bare wurtzite ZnO(10-10), C atom (in C9H21O3Ti; bonded to H, O and 2 C; C-O 1.42 Å, C-C 1.52 Å) of the adsorbed product of the step Ti(OiPr)4 → Ti(OiPr)3* + OiPr*, coverage 0.75 per nm² by r2SCAN+rVV10 (remark: the product may have lower forms) → bond length C-H 1.10 Å, height above the adsorbate-free surface's top heavy atom 3.3 Å
α-Al2O3(0001) (hydroxylated, bridging OH: 15.3 nm⁻²), band of the O-H stretch of hydrogen-bonded OH bonded to two Al and Hf (2 modes per cell) at the reacting site after the step O-H* + HfBr4 → O-HfBr3* + HBr, A_cell = 1.4 nm² by rev-vdW-DF2 (remark: not checked against measurements; the product may have lower forms) → infrared intensity (per cell, field normal to the surface) 13 km/mol
monoclinic ZrO2 (space group P21/c), In incorporated on the Zr sublattice, charge 0, spin 1/2, about C1 symmetry, nucleus: O with 3 Zr at 2.10 to 2.17 Å and 1 O at 2.33 Å, 2.33 Å from the atom with the most spin by DD-PBE0 on HSE06 geometries (remark: a lower, rearranged state exists) → isotropic ¹⁷O hyperfine coupling a -43.8 MHz, axial ¹⁷O hyperfine coupling b (A∥ = a + 2b) -47.4 MHz, quadrupole coupling eQVzz/h of ¹⁷O -4.54 MHz, net spin on the atom (in its Voronoi cell) 0.293 electrons
zinc-blende GaAs (space group F-43m), interstitial Ta, charge +2, 3 unpaired electrons, no free-carrier scattering, 1e20 defects/cm³ by HSE06 (partly with r2SCAN force constants) + T-matrix and Boltzmann transport (remark: the same calculation in r2SCAN missed its lab check on dopants that give free carriers; the defect's scattering is probably a little low; leaves out scattering by the defect's spin or reorientation) → reduction of the lattice thermal conductivity at 300 K 51 %, added thermal resistivity at 300 K 23 m K/kW
La-for-Ta substitution in amorphous Ta75Si25, averaged over sites by RPBE on r2SCAN geometries (remark: not checked against measurements; a learned potential made the glass) → substitution energy (against bulk La and bulk Ta) 2.95 eV
Al (space group Fm-3m), one bromine atom captured by a single vacancy, Br coordinated by 12 Al, vacancy formation energy included, Br referenced to gas-phase Br2 by PBEsol on rescaled r2SCAN geometries (remark: not checked against measurements) → solution energy (without zero-point energy) 1.46 eV, solution energy (with zero-point energy from r2SCAN) 1.47 eV
low-density a-InGaZnO4 (ρ = 5.53 g/cm³), O atom (bonded to 2 In and 2 Zn; 3.28 Å from the defect) at an O vacancy with one H 3.2 Å away (charge -1; as H on metal; the missing O was bonded to 3 In and 1 Ga; the metals nearest to the vacant site are Zn at 1.4 Å, In at 1.8 Å, In at 2.3 Å, Ga at 3.0 Å and Ga at 3.5 Å) by LAK on r2SCAN geometries (remark: such values missed their lab check; a learned potential made the glass; metals trap two of the electrons, and in HSE06 such forms are almost never as stable as charge +1; includes a lasting rearrangement of the glass) → quadrupole coupling C_Q of ¹⁷O 2.56 MHz
titanium adatom on silver (100) by GGA-PBEsol (remark: the same calculation in r2SCAN+rVV10 missed its lab check on barriers) → hopping diffusion barrier in the easiest direction 0.690 eV, barrier for exchange with a surface atom 0.528 eV
interstitial oxygen near the SiO2-on-Si0.5Ge0.5(001) interface, Si0.5Ge0.5 strained to Si, 3.7 Å deep in a-SiO2 from interface 2, 1 O + 1 Si bonded in charge state 0, 2 Si bonded in charge state -2 by HSE (remark: one site in one model; one charge is only metastable; not converged with the cell's size; its depth differs with its charge; this method missed its lab check) → transition level above valence band of amorphous SiO2 (-1/-2) 4.05 eV, transition level below conduction band of amorphous SiO2 (-1/-2) 3.43 eV
tetragonal (P42/nmc) Hf0.5Zr0.5O2 co-doped with 12.5 at.% Sc and 6.25 at.% W (cation basis), relaxed lattice parameters and positions (zero stress), one Hf13Zr13Sc4W2O64 SQS, no configurational averaging by r2SCAN+rVV10 (remark: not checked against measurements; the tetragonal cell is distorted, and is tetragonal only on average) → mean optical permittivity 4.93
CH2NH adsorbate on NiAl(100), Al-terminated by rev-vdW-DF2 (remark: this method missed its lab check) → adsorption energy (negative if bound) -2.84 eV, formation energy (against CH4(g), NH3(g) and H2(g)) -0.43 eV
single free layer of graphene, one impact of a neutral 50 eV Ar atom, incident axis tilted 75° from the surface normal, two top-layer C atoms 1.77 and 1.39 Å off axis, slab T = 0 K, depth from the top host atom (+ below, − above) by r2SCAN molecular dynamics (remark: one trajectory, not a mean) → kinetic energy of the slab (at 0.8 fs) 0.00 eV, kinetic energy of the slab (at 5 fs) 0.00 eV, kinetic energy of the slab (at 9.2 fs) 0.00 eV, kinetic energy of the slab (at 13.4 fs) 0.00 eV, kinetic energy of the slab (at 17.6 fs) 0.00 eV, kinetic energy of the slab (at 21.8 fs) 0.01 eV
Al2Y (space group Fd-3m), interstitial N next to a vacancy of Al by r2SCAN + defect scattering theory (remark: not checked against measurements) → residual resistivity in the dilute limit 54.7 μΩ cm per at.%
lithium- and vanadium-codoped wurtzite AlN, with 12.5% and 12.5% of cation sites occupied, respectively, zero external stress, single Al36Li6V6N48 SQS cell, concerted ferroelectric switching via layered hexagonal geometry by HSE06 on r2SCAN+rVV10 geometries (remark: not checked against measurements; a structure wasn't relaxed in its final electronic state; a structure has almost no gap, so the k-mesh may be too coarse; an electronic state is unsure) → switching barrier 64.4 meV per formula unit
reaction Rh(CO)* → Rh* + CO* on Si-terminated MnP-type RhSi(011) (axes b < a < c) precovered with 15.2 Si per nm², lateral cell area: 1.58 nm² by r2SCAN+rVV10//rev-vdW-DF2 (remark: the same calculation in rev-vdW-DF2 missed its lab check on clean surfaces' barriers; the surface itself rearranges; the clean surface was searched harder than the layer; the top lies below the separated reactants or products) → energy of the transition state less that on the clean surface, both relative to the gas -1.37 eV
Si(100)-(2×1):H with one H bonded to each Si of every dimer, band of the antisymmetric N-C stretch of CH3 bonded to N (mixed with the rock of CH3 bonded to N; one mode per cell) at the reacting site after the step Si-H* + Mo(NtBu)2(NMe2)2 → Si-Mo(NtBu)2(NMe2)* + HNMe2, A_cell = 1.2 nm² by GGA-PBEsol (remark: the product may have lower forms) → mean length of the stretching bonds 1.450 Å
carbon-doped oxide (SiCOH) with one CH3 per Si (amorphous Si22C22O33H66 model), reaction Si-CH3 + H2S → Si-SH + CH4 of one molecule with one Si-CH3 bond, typical single bond (1.84 Å), attacked Si coordinated by O (1.62, 1.63, 1.63 Å) and C (1.84 Å), leaving C with 3 H and 1 Si neighbours at 111°, 111° and 111° to the bond by PBE0-D3(BJ) on r2SCAN+rVV10 geometries (remark: not checked against measurements; the glass is a bond-switching model) → energy of the molecule beside the bond before it reacts (relative to the free gas and the empty glass) -0.27 eV
InAs(001)-β2(2×4), clean, reaction PH3(g) → PH2* + H* (dissociative adsorption; PH2 goes to the In atom and H to the As atom) at a threefold atom at the trench's edge and the dimer atom that it bears (bare In and bare As), lateral cell area of 2.96 nm² by transition-state theory on r2SCAN+rVV10 (remark: this method missed its lab check on barriers) → log10 of the rate of crossing the barrier in s⁻¹ (from the gas at 1 Torr, per free site, 400 °C) -1.2, log10 of the rate of crossing the barrier in s⁻¹ (from the gas at 1 Torr, per free site, 550 °C) -0.5, log10 of the rate of crossing the barrier in s⁻¹ (from the gas at 1 Torr, per free site, 700 °C) 0.1, log10 of the rate constant of crossing the barrier in s⁻¹ (from the adsorbed state, 400 °C) 3.9, log10 of the rate constant of crossing the barrier in s⁻¹ (from the adsorbed state, 550 °C) 5.4, log10 of the rate constant of crossing the barrier in s⁻¹ (from the adsorbed state, 700 °C) 6.4
(110) face of tungsten with 0.5 monolayer of atomic oxygen in a (2×1) superstructure on threefold-coordinated hollow sites, reaction NH3 → NH2* + H* (dissociative adsorption), lateral cell area of 1.13 nm² by r2SCAN+rVV10 (remark: this method missed its lab check on barriers) → activation barrier (from the adsorbed state) 1.09 eV, transition-state energy (relative to the separated reactants) -0.10 eV, reverse barrier 1.61 eV
gaseous RhH(acac)Br, acac: acetylacetonate by ωB97X-D3(BJ) → dipole moment 7.01 D
Au-for-Ti substitution in amorphous Ti35Al15N50, averaged over sites by RPBE on r2SCAN geometries (remark: not checked against measurements; a learned potential made the glass; some hops differ from the host atom's; only 1 site gave a value; sites were chosen for an easy hop of the host's atom) → binding energy to a neighbouring Ti vacancy (positive if they attract) -0.19 eV, activation energy of the vacancy hop relative to Ti's own (barrier difference less binding) 0.05 eV
the reaction Sc(MeCp)2* + H* → Sc(MeCp)* + MeCpH* on Sc/Si-terminated ScSi(010) (axes c < a < b), MeCpH: 1-methylcyclopentadiene by harmonic transition-state theory on r2SCAN+rVV10//rev-vdW-DF2 (remark: the same calculation in rev-vdW-DF2 missed its lab check on barriers; the saddle is only one stage's, and another may be higher; DFT didn't follow the whole path) → log10 of the forward rate constant in s⁻¹ (200 °C, per site at unit coverages) -12.7, log10 of the forward rate constant in s⁻¹ (300 °C, per site at unit coverages) -8.1, log10 of the forward rate constant in s⁻¹ (400 °C, per site at unit coverages) -4.9, log10 of the backward rate constant in s⁻¹ (300 °C, per site at unit coverages) 8.9
tin-doped InSb (F-43m) with a dopant concentration of 4.5×10²⁰ atoms/cm³ (3.12% of the indium replaced), periodically repeated neutral impurities, r2SCAN+rVV10 lattice of the pure host by r²SCAN (remark: not checked against measurements) → change from spin-orbit coupling in the Fermi level's depth in the band (undoped host with as many electrons in rigid bands) -0.122 eV
the reaction RhH(CO)4* → RhH(CO)3* + CO* on Rh(111) precovered with 9.9 H per nm², 1.01 nm² cell by RPBE//rev-vdW-DF2 (remark: the top lies below the separated reactants or products) → energy of the transition state relative to the gas-phase reactant -1.62 eV